When LaCm3(PO4)4 [Cm, No. 8] is calculated with DFT (r2SCAN), the La 5d orbital occupancy per atom is 1.1, the VBM-referenced center of mass of the occupied La 5d partial DOS is -3.72 eV, the La 4f orbital occupancy per atom is 0.2, the VBM-referenced center of mass of the occupied La 4f partial DOS is -2.53 eV, the Cm 6d orbital occupancy per atom is 1.1 and the occupied Cm 6d band center relative to the VBM is -3.74 eV.
We ran DFT (r2SCAN) on YSc4Al2 [R-3m] and found that its Y 4d orbital occupancy per atom is 2.3, its mean energy of the filled yttrium 4d states measured from the Fermi level is -1.72 eV, its Sc 3d orbital occupancy per atom is 1.8, its mean energy of the filled scandium 3d states measured from the Fermi level is -1.04 eV, its Al 3p orbital occupancy per atom is 2.6 and its mean energy of the filled aluminum 3p states measured from the Fermi level is -1.89 eV.
We ran r2SCAN+rVV10 on Sr3Ni2Sb4 [C2/m, No. 12] and found that its Ni 3d orbital occupancy per atom is 9.1, its mean energy of the filled nickel 3d states measured from the Fermi level is -1.55 eV, its Sb 5s orbital occupancy per atom is 1.7, its mean energy of the filled antimony 5s states measured from the Fermi level is -9.77 eV, its Sb 5p orbital occupancy per atom is 4.1 and its mean energy of the filled antimony 5p states measured from the Fermi level is -3.06 eV.
We ran DFT (r2SCAN) on Ta2Nb2C3 [C2/m, No. 12] and found that its Ta 5d orbital occupancy per atom is 3.8, its mean energy of the filled tantalum 5d states measured from the Fermi level is -3.68 eV, its Nb 4d orbital occupancy per atom is 4.0, its mean energy of the filled niobium 4d states measured from the Fermi level is -4.02 eV, its C 2p orbital occupancy per atom is 3.3 and its mean energy of the filled carbon 2p states measured from the Fermi level is -4.85 eV.
We ran DFT (r2SCAN) on Rb2Sn4O7 [P-1, No. 2] and found that its Rb 4p orbital occupancy per atom is 6.0, its VBM-referenced center of mass of the occupied Rb 4p partial DOS is -10.68 eV, its Sn 5s orbital occupancy per atom is 1.1, its VBM-referenced center of mass of the occupied Sn 5s partial DOS is -5.49 eV, its Sn 5p orbital occupancy per atom is 1.1 and its VBM-referenced center of mass of the occupied Sn 5p partial DOS is -3.77 eV.
When PdAuIn4 [P4/mmm, No. 123] is calculated with DFT (r2SCAN), the In 5p orbital occupancy per atom is 2.0 and the mean energy of the filled indium 5p states measured from the Fermi level is -3.39 eV.
We ran DFT (r2SCAN) on Zr2Ni3 [Cmce, No. 64] and found that its Zr 4d orbital occupancy per atom is 3.1, its mean energy of the filled zirconium 4d states measured from the Fermi level is -2.38 eV, its Ni 3d orbital occupancy per atom is 8.8 and its mean energy of the filled nickel 3d states measured from the Fermi level is -2.38 eV.
We ran DFT (r2SCAN) on Nb5MoRu2 [I4/mmm] and found that its Nb 4d orbital occupancy per atom is 4.1, its mean energy of the filled niobium 4d states measured from the Fermi level is -2.51 eV, its Mo 4d orbital occupancy per atom is 5.3, its mean energy of the filled molybdenum 4d states measured from the Fermi level is -2.24 eV, its Ru 4d orbital occupancy per atom is 7.2 and its mean energy of the filled ruthenium 4d states measured from the Fermi level is -3.06 eV.
When La2FeCo3 [Cm, No. 8] is calculated with DFT (r2SCAN), the Co 3d orbital occupancy per atom is 7.8 and the mean energy of the filled cobalt 3d states measured from the Fermi level is -2.02 eV.
When C12H12HoNaO12 [C2221] is calculated with r2SCAN+rVV10, the Ho 5d orbital occupancy per atom is 1.2, the VBM-referenced center of mass of the occupied Ho 5d partial DOS is -4.21 eV, the H 1s orbital occupancy per atom is 0.5, the VBM-referenced center of mass of the occupied H 1s partial DOS is -5.90 eV, the C 2p orbital occupancy per atom is 2.4 and the VBM-referenced center of mass of the occupied C 2p partial DOS is -4.96 eV.
We ran DFT (r2SCAN) on U2CuSb4 [P-4m2, No. 115] and found that its U 6d orbital occupancy per atom is 2.7, its U 5f orbital occupancy per atom is 3.0, its mean energy of the filled uranium 5f states measured from the Fermi level is -0.72 eV, its Cu 3d orbital occupancy per atom is 9.7, its mean energy of the filled copper 3d states measured from the Fermi level is -3.68 eV and its Sb 5s orbital occupancy per atom is 1.5.
When K2HgHCl5 [Cmc2_1, No. 36] is calculated with r2SCAN+rVV10, the K 3p orbital occupancy per atom is 6.0, the VBM-referenced center of mass of the occupied K 3p partial DOS is -11.58 eV, the Hg 5d orbital occupancy per atom is 9.9, the VBM-referenced center of mass of the occupied Hg 5d partial DOS is -5.01 eV, the H 1s orbital occupancy per atom is 0.5 and the VBM-referenced center of mass of the occupied H 1s partial DOS is -5.57 eV.
We ran DFT (r2SCAN) on La2RhGa4Sn2 [I4/mmm, No. 139] and found that its Sn 5p orbital occupancy per atom is 2.4 and its mean energy of the filled tin 5p states measured from the Fermi level is -3.32 eV.
We ran DFT (r2SCAN) on La3Ni7Zn2 [R-3m] and found that its La 5d orbital occupancy per atom is 2.6, its mean energy of the filled lanthanum 5d states measured from the Fermi level is -2.67 eV, its La 4f orbital occupancy per atom is 0.3, its mean energy of the filled lanthanum 4f states measured from the Fermi level is -1.83 eV, its Ni 3d orbital occupancy per atom is 8.9 and its mean energy of the filled nickel 3d states measured from the Fermi level is -1.85 eV.
When VMn3P4 [Pm] is calculated with DFT (r2SCAN), the V 3d orbital occupancy per atom is 4.1, the mean energy of the filled vanadium 3d states measured from the Fermi level is -2.29 eV, the Mn 3d orbital occupancy per atom is 5.8, the mean energy of the filled manganese 3d states measured from the Fermi level is -2.86 eV, the P 3p orbital occupancy per atom is 3.7 and the mean energy of the filled phosphorus 3p states measured from the Fermi level is -4.38 eV.
We ran DFT (r2SCAN) on Ca2MnAs2 [Ibam, No. 72] and found that its Mn 3d orbital occupancy per atom is 5.6, its VBM-referenced center of mass of the occupied Mn 3d partial DOS is -2.76 eV, its As 4s orbital occupancy per atom is 1.8, its VBM-referenced center of mass of the occupied As 4s partial DOS is -10.14 eV, its As 4p orbital occupancy per atom is 4.8 and its VBM-referenced center of mass of the occupied As 4p partial DOS is -1.95 eV.
We ran DFT (r2SCAN) on SrYSi2 [Amm2, No. 38] and found that its Y 4d orbital occupancy per atom is 2.2, its mean energy of the filled yttrium 4d states measured from the Fermi level is -1.82 eV, its Si 3p orbital occupancy per atom is 3.2 and its mean energy of the filled silicon 3p states measured from the Fermi level is -2.74 eV.
We ran r2SCAN+rVV10 on C6H7BrClN [P-1, No. 2] and found that its Br 4p orbital occupancy per atom is 5.7, its VBM-referenced center of mass of the occupied Br 4p partial DOS is -0.65 eV, its Cl 3p orbital occupancy per atom is 5.1 and its VBM-referenced center of mass of the occupied Cl 3p partial DOS is -3.04 eV.
When K2PbRh2O6 [C2/m, No. 12] is calculated with DFT (r2SCAN), the Rh 4d orbital occupancy per atom is 7.3, the VBM-referenced center of mass of the occupied Rh 4d partial DOS is -2.14 eV, the O 2p orbital occupancy per atom is 4.9 and the VBM-referenced center of mass of the occupied O 2p partial DOS is -3.65 eV.
We ran DFT (r2SCAN) on PbTa4O11 [R32] and found that its Pb 6s orbital occupancy per atom is 1.9, its VBM-referenced center of mass of the occupied Pb 6s partial DOS is -4.81 eV, its Pb 6p orbital occupancy per atom is 0.7, its VBM-referenced center of mass of the occupied Pb 6p partial DOS is -3.00 eV, its Ta 5d orbital occupancy per atom is 2.3 and its VBM-referenced center of mass of the occupied Ta 5d partial DOS is -3.85 eV.
When LaMg4Ag5 [P4/mmm] is calculated with DFT (r2SCAN), the La 5d orbital occupancy per atom is 2.5, the mean energy of the filled lanthanum 5d states measured from the Fermi level is -1.56 eV, the La 4f orbital occupancy per atom is 0.2, the mean energy of the filled lanthanum 4f states measured from the Fermi level is -1.28 eV, the Ag 4d orbital occupancy per atom is 9.9 and the mean energy of the filled silver 4d states measured from the Fermi level is -5.27 eV.
When LaAgSn [Pnma, No. 62] is calculated with DFT (r2SCAN), the La 5d orbital occupancy per atom is 2.1, the mean energy of the filled lanthanum 5d states measured from the Fermi level is -2.23 eV, the La 4f orbital occupancy per atom is 0.2, the mean energy of the filled lanthanum 4f states measured from the Fermi level is -1.56 eV, the Ag 4d orbital occupancy per atom is 9.7 and the mean energy of the filled silver 4d states measured from the Fermi level is -5.15 eV.
When BiSbO3 [Pnnm, No. 58] is calculated with r2SCAN+rVV10, the Sb 5p orbital occupancy per atom is 1.6, the VBM-referenced center of mass of the occupied Sb 5p partial DOS is -3.02 eV, the O 2p orbital occupancy per atom is 5.0 and the VBM-referenced center of mass of the occupied O 2p partial DOS is -2.57 eV.
We ran DFT (r2SCAN) on CrMn2AlC [P4/mmm] and found that its C 2p orbital occupancy per atom is 3.5 and its mean energy of the filled carbon 2p states measured from the Fermi level is -4.69 eV.